First-principles data

| formula | symmetry | system | method | refractive index at 193 nm, if that lies below the direct gap | birefringence at 193 nm, if that lies below the direct gap |
|---|---|---|---|---|---|
| calcite-type AlBO3 | R-3c | gap: HSE06, wavelength: 193, thickness: 500 | r2SCAN with independent particles and HSE06's gap, at 193 nm | 1.85 | 0.091 |